Simulation summary

VRb2As2 [Ibam, #72] by HISS => computed widest gap in the density of states around EF 1.117 eV, computed E_LUMO − E_HOMO 1.117 eV, largest on-site spin moment 1.898 Bohr magnetons
Hf2Ga2Al [Fdd2], neutral Al-on-Hf antisite, 30-atom cell by r2SCAN+rVV10 => electronic DOS in a window of about ±0.4 eV centered on the Fermi energy 0.422 states/eV per atom
PbLi2GeSe4 [I-42m, #121], neutral Ge-on-Li antisite, supercell size: 32 atoms, reference: pure elements by r2SCAN (remark: doubtful: it includes the strain energy of another functional's geometry) => defect formation enthalpy ΔHf 3.7 eV
PtAuCu6 [P4/mmm], Fe substituting for Pt, 1 in 4 by r2SCAN+rVV10 (remark: doubtful: the run may have ended in a false, metastable or unconverged electronic or spin state) => electronic DOS in a window of about ±0.4 eV centered on the Fermi energy 0.330 states/eV per atom, spin polarization P close to the Fermi level -24.34 %
Al2NP [Pmc2_1, #26] by HISS => computed lowest direct bandgap 1.998 eV, hole effective mass (harmonic mean over directions) 0.433 m_e
NbTi4N4 [I4/m, #87] by r2SCAN => cell volume per atom 11 Å³/atom
InCuO3 (11-20) surface [R3m, #160], t_film = 10.2 Å by OFR2 (remark: doubtful: it includes the strain energy of another functional's geometry) => γ_surf 0.8 J/m²
Hf2NiCu3Ga2 [P3m1], (11-20) surface, 8.2 Å film by HSEsol => computed electronic band gap 0.0 eV
NiTeS2 (11-20) surface [R-3m, #166], t_film = 5.1 Å by r2SCAN => nearest-neighbor distance averaged over all atoms 2.300 angstrom, geometric slab thickness excluding atomic radii 3.274 angstrom, shortest interatomic distance 2.166 angstrom
rocksalt niobium monocarbide [Fm-3m, #225], S dopant on a C site, 1 out of 27 by PBEsol (remark: doubtful) => energy of substitution 0.5 eV
TiZrSi2 (100) surface [Pmn2_1, #31], t_film = 7.4 Å by LDA (remark: doubtful: it includes the strain energy of another functional's geometry) => γ_surf 2.2 J/m²
ZrMoGe [Pnma], (001) surface, 12.4 Å film by HSE06 (remark: doubtful: it includes the strain energy of another functional's geometry) => γ_surf 2.4 J/m²
germanium monotelluride (GeTe), 2D form by SOGGA (remark: doubtful) => CBM depth below vacuum 3.6 eV
Fe6BSi2 [P31m, #157], neutral Si-on-Fe antisite (14-fold site), supercell size: 27 atoms, reference: pure elements by MACE-MPA-0 (machine-learned potential) => defect formation enthalpy ΔHf 0.3 eV
NbNi2Sn [Fm-3m], neutral Sn-on-Nb antisite, 32-atom cell, from the pure elements by AM05 (remark: doubtful: it includes the strain energy of another functional's geometry) => defect formation enthalpy ΔHf 0.7 eV
GaIn3Ba2O8 [R-3m, #166] by PBEsol => bulk modulus B0 120 GPa